Computed values

With hybrid DFT (HSE06), we obtain for substitutional Pd on the Zr site (Pd_Zr) in monoclinic zirconia [P21/c, monoclinic] (in its lowest form at each charge) (remark: not checked against measurements) a transition level above valence band (0/-1) of 2.31 eV, a pressure coefficient of the transition level's height above the valence band (0/-1) of 27 meV/GPa and a pressure coefficient of the transition level's depth below the conduction band (0/-1) of -31 meV/GPa.
With DFT (r2SCAN), we obtain for substitutional As on the O site (As_O) in monoclinic hafnium oxide [P21/c, monoclinic] (on the O site with 4 Hf neighbours at a mean 2.20 Å, net spin 1 μB at charge +4 and 0 μB at charge +3) (remark: it has rearranged away from the named sites; one charge is never the lowest (negative U); this method missed its lab check) a transition level above valence band (+4/+3) of 0.82 eV and a transition level below conduction band (+4/+3) of 3.77 eV.
Calculations on substitutional B on the N site (B_N) in w-aluminum nitride with r²SCAN with HSE06 band edges (remark: the host's gap may be too narrow) yield a transition level above valence band (+1/0) of 2.11 eV, a transition level below conduction band (+1/0) of 3.49 eV, a transition level above valence band (0/-1) of 2.99 eV, a transition level below conduction band (0/-1) of 2.61 eV, a transition level above valence band (-1/-2) of 3.81 eV and a transition level below conduction band (-1/-2) of 1.79 eV.
With rev-vdW-DF2, we obtain for an adatom of Fe on free-standing monolayer 2H-MoS2 (remark: such values missed their lab check) a transition level above valence band (0/-1) of 1.72 eV, a transition level below conduction band (0/-1) of 0.01 eV and a transition level relative to the vacuum level (0/-1) of -4.44 eV.
With DFT (r2SCAN), we obtain for B on Si's site next to O on C's site in 4H-SiC [P63mc] (in its lowest form at each charge) (remark: not checked against measurements) a transition level above valence band (+1/0) of 2.30 eV, a pressure coefficient of the transition level's height above the valence band (+1/0) of 6 meV/GPa and a pressure coefficient of the transition level's depth below the conduction band (+1/0) of -3 meV/GPa.
With DD-RSH-CAM, we obtain for substitutional C on the Zn site (C_Zn) in zinc-blende ZnSe [F-43m, cubic] a transition level above valence band (+2/+1) of 1.13 eV, a transition level below conduction band (+2/+1) of 1.95 eV, a transition level above valence band (+1/0) of 1.76 eV, a transition level below conduction band (+1/0) of 1.32 eV, a transition level above valence band (0/-1) of 2.30 eV and a transition level below conduction band (0/-1) of 0.78 eV.
With r²SCAN with HSE06 band edges + a polaron self-interaction correction, we obtain for substitutional Ag on the Sc site (Ag_Sc) in ScAl7N8 (scandium aluminum nitride) [Cm, monoclinic] (an ordered alloy) (remark: less sure for a partly filled d or f shell; the host's gap may be too narrow) a transition level above valence band (-1/-2) of 2.99 eV and a transition level below conduction band (-1/-2) of 2.35 eV.
Calculations on substitutional S on the O site (S_O) in IGZO (InGaZnO4) [P2/m, monoclinic] (with its cations ordered, on the O site with 2 Ga + 2 Zn neighbours at a mean 2.03 Å, net spin 1 μB at charge +1 and 0 μB at charge 0, in a metastable form at charge 0) with HISS (remark: one charge is never the lowest (negative U); this method missed its lab check) yield a transition level above valence band (+1/0) of 1.24 eV and a transition level below conduction band (+1/0) of 2.80 eV.
With hybrid DFT (HSE06), we obtain for W on Ga's site in zinc-blende GaP [F-43m] (in its lowest form at each charge) (remark: not checked against measurements) a transition level above valence band (0/-1) of 1.54 eV, a pressure coefficient of the transition level's height above the valence band (0/-1) of -7 meV/GPa and a pressure coefficient of the transition level's depth below the conduction band (0/-1) of -13 meV/GPa.
Calculations on Ta on Hf's site in free-standing monolayer 1T-HfSe2 with dielectric-dependent range-separated hybrid r²SCAN (remark: depends on the cell's size; a charge is only barely stable; such values missed their lab check) yield a transition level above valence band (-1/-2) of 1.99 eV, a transition level below conduction band (-1/-2) of 0.07 eV and a transition level relative to the vacuum level (-1/-2) of -4.50 eV.
Calculations on Sn_Mo in free-standing monolayer 2H-MoTe2 with r²SCAN+rVV10 + spin-orbit coupling (remark: such values missed their lab check) yield a transition level above valence band (+1/0) of 0.00 eV, a transition level below conduction band (+1/0) of 1.04 eV, a transition level relative to the vacuum level (+1/0) of -4.95 eV, a transition level above valence band (0/-1) of 0.53 eV, a transition level below conduction band (0/-1) of 0.51 eV and a transition level relative to the vacuum level (0/-1) of -4.41 eV.
Calculations on substitutional Zn on the Si site (Zn_Si) in alpha-quartz silica (in its lowest form at each charge) with DFT (r2SCAN) (remark: not checked against measurements) yield a transition level above valence band (-1/-2) of 2.82 eV, a pressure coefficient of the transition level's height above the valence band (-1/-2) of -1 meV/GPa and a pressure coefficient of the transition level's depth below the conduction band (-1/-2) of 94 meV/GPa.
Calculations on a vacancy of Se beside a vacancy of Se across the layer in free-standing monolayer 1T-SnSe2 with rev-vdW-DF2 (remark: such values missed their lab check) yield a transition level above valence band (+2/+1) of -0.31 eV, a transition level below conduction band (+2/+1) of 1.02 eV, a transition level relative to the vacuum level (+2/+1) of -6.48 eV, a transition level above valence band (+1/0) of 0.23 eV, a transition level below conduction band (+1/0) of 0.48 eV and a transition level relative to the vacuum level (+1/0) of -5.94 eV.
With PBEsol on r²SCAN geometries, we obtain for an extra La atom in hydrogenated amorphous silicon carbide (SiC:H) with 42% H (mean over cells' lowest sites) (remark: not checked against measurements; the glass is a bond-switching model) a transition level above valence band (+3/+1) of 0.17 eV.
With r²SCAN+rVV10, we obtain for V in place of W in free-standing 2H-WSe2 (monolayer) (remark: such values missed their lab check) a transition level above valence band (+1/0) of -0.25 eV, a transition level below conduction band (+1/0) of 1.96 eV, a transition level relative to the vacuum level (+1/0) of -5.60 eV, a transition level above valence band (0/-1) of 0.50 eV, a transition level below conduction band (0/-1) of 1.20 eV and a transition level relative to the vacuum level (0/-1) of -4.85 eV.
With DD-r²SCAN, we obtain for vanadium on a lattice site in diamond (carbon) (in its lowest form at each charge) a transition level above valence band (+1/0) of 1.42 eV, a pressure coefficient of the transition level's height above the valence band (+1/0) of 8 meV/GPa and a pressure coefficient of the transition level's depth below the conduction band (+1/0) of -3 meV/GPa.
Calculations on Hf_Mo in free-standing monolayer 2H-MoSe2 with r²SCAN+rVV10 + spin-orbit coupling (remark: such values missed their lab check) yield a transition level above valence band (-1/-2) of 1.33 eV, a transition level below conduction band (-1/-2) of 0.14 eV and a transition level relative to the vacuum level (-1/-2) of -4.15 eV.
Calculations on substitutional La on the Ta site (La_Ta) in anosovite-type tantalum(V) nitride (on the 8f site with 6 N neighbours at a mean 2.09 Å) with r²SCAN with HSE06 band edges (remark: less sure for a partly filled d or f shell) yield a transition level above valence band (+4/0) of 0.68 eV, a transition level below conduction band (+4/0) of 1.59 eV, a transition level above valence band (0/-2) of 1.33 eV and a transition level below conduction band (0/-2) of 0.94 eV.
With DFT (r2SCAN), we obtain for substitutional Mn on the La site (Mn_La) in hexagonal lanthanum oxide (in its lowest form at each charge) (remark: not checked against measurements) a transition level above valence band (+2/0) of 1.21 eV, a pressure coefficient of the transition level's height above the valence band (+2/0) of -29 meV/GPa and a pressure coefficient of the transition level's depth below the conduction band (+2/0) of 31 meV/GPa.
Calculations on a vacancy of Se beside a vacancy of Se in the same plane in free-standing monolayer InSe with r²SCAN+rVV10 + spin-orbit coupling (remark: such values missed their lab check) yield a transition level above valence band (+2/+1) of -0.20 eV, a transition level below conduction band (+2/+1) of 2.25 eV, a transition level relative to the vacuum level (+2/+1) of -6.44 eV, a transition level above valence band (+1/0) of 0.28 eV, a transition level below conduction band (+1/0) of 1.77 eV and a transition level relative to the vacuum level (+1/0) of -5.96 eV.
In experiments on Si (Fd-3m), the defect level above the valence band is 0.32 eV (single crystal, for Pd, donor). Calculations on Pd on a lattice site (Pd_Si) in diamond cubic silicon [Fd-3m, cubic] (in its lowest form at each charge) with DFT (r2SCAN) (remark: the spin is unsure) yield a transition level above valence band (+1/0) of 0.21 eV, a pressure coefficient of the transition level's height above the valence band (+1/0) of -4 meV/GPa and a pressure coefficient of the transition level's depth below the conduction band (+1/0) of -13 meV/GPa.
Calculations on the vacancy–Ge complex (V_N–Ge_Si) in β-silicon nitride (on the N site with 3 Si neighbours at a mean 1.74 Å, net spin 1 μB at charge -2 and 0 μB at charge -3, in a metastable form at charge -2) with DD-r²SCAN (remark: it has rearranged away from the named sites) yield a transition level above valence band (-2/-3) of 4.69 eV and a transition level below conduction band (-2/-3) of 2.26 eV.
Calculations on Te adsorbed on free-standing single-layer GaTe with rev-vdW-DF2 (remark: such values missed their lab check) yield a transition level above valence band (-1/-2) of 2.06 eV, a transition level below conduction band (-1/-2) of -0.61 eV and a transition level relative to the vacuum level (-1/-2) of -3.44 eV.
Calculations on Se on Zr's site in free-standing monolayer 1T-ZrSe2 with dielectric-dependent range-separated hybrid r²SCAN (remark: such values missed their lab check) yield a transition level above valence band (0/-2) of 1.54 eV, a transition level below conduction band (0/-2) of 0.28 eV and a transition level relative to the vacuum level (0/-2) of -4.95 eV.
With DFT (r2SCAN), we obtain for substitutional Y on the Si site (Y_Si) in zinc-blende SiGe (an ordered alloy, in its lowest form at each charge) (remark: not checked against measurements) a transition level above valence band (0/-1) of 0.23 eV, a pressure coefficient of the transition level's height above the valence band (0/-1) of -27 meV/GPa and a pressure coefficient of the transition level's depth below the conduction band (0/-1) of 9 meV/GPa.
With hybrid DFT (HSE06), we obtain for Na_ad on free-standing ML h-BN (remark: such values missed their lab check) a transition level above valence band (+1/0) of 2.71 eV and a transition level relative to the vacuum level (+1/0) of -3.85 eV.
Calculations on substitutional S on the O site (S_O) in rhombohedral lithium niobate [R3c, rhombohedral] with r²SCAN with HSE06 band edges (remark: the host's gap is unsure; the carriers probably lie mostly on the host's atoms) yield a transition level above valence band (+2/0) of 2.65 eV and a transition level below conduction band (+2/0) of 2.38 eV.
With r²SCAN+rVV10 + spin-orbit coupling, we obtain for Ge_W in free-standing monolayer 2H-WS2 (remark: such values missed their lab check) a transition level above valence band (-1/-2) of 1.75 eV, a transition level below conduction band (-1/-2) of -0.03 eV and a transition level relative to the vacuum level (-1/-2) of -3.98 eV.
Calculations on interstitial C in GaAl7N8 [Cm] (an ordered alloy) with hybrid DFT (HSE06) (remark: a lower state may be missing; the host's gap may be too narrow; this method missed its lab check) yield a transition level above valence band (+4/+2) of 0.84 eV, a transition level below conduction band (+4/+2) of 4.39 eV, a transition level above valence band (+2/+1) of 1.99 eV, a transition level below conduction band (+2/+1) of 3.24 eV, a transition level above valence band (+1/0) of 2.83 eV and a transition level below conduction band (+1/0) of 2.40 eV.
Calculations on Co on Si's site in Si2N2O [Cmc21] (in its lowest form at each charge) with DD-r²SCAN (remark: not checked against measurements) yield a transition level above valence band (0/-1) of 1.87 eV, a pressure coefficient of the transition level's height above the valence band (0/-1) of 26 meV/GPa and a pressure coefficient of the transition level's depth below the conduction band (0/-1) of 38 meV/GPa.
With hybrid DFT (HSE06), we obtain for the O-adatom defect on free-standing monolayer GeS in the puckered phase (remark: the same atoms are lower as another defect; one charge is never the lowest in HSE06 (negative U); such values missed their lab check) a transition level above valence band (0/-1) of 2.43 eV, a transition level below conduction band (0/-1) of 0.03 eV and a transition level relative to the vacuum level (0/-1) of -3.16 eV.
Calculations on N on As's site in free-standing monolayer arsenene (buckled honeycomb) with dielectric-dependent range-separated hybrid r²SCAN (remark: a charge is only barely stable; such values missed their lab check) yield a transition level above valence band (+1/0) of 0.06 eV, a transition level below conduction band (+1/0) of 3.02 eV and a transition level relative to the vacuum level (+1/0) of -6.23 eV.